First-principles data

[r2SCAN on HSE06 geometries] zinc-blende BN, defect pair of a substitutional carbon impurity at the nitrogen site and a substitutional carbon impurity at the nitrogen site, charge +1, spin 1/2, about C2v symmetry, nucleus: B with 4 N at 1.56 to 1.57 Å, 2.82 Å from the atom with the most spin: CQ(¹¹B) = -0.11 MHz, Voronoi atomic spin population ρ = -0.003 electrons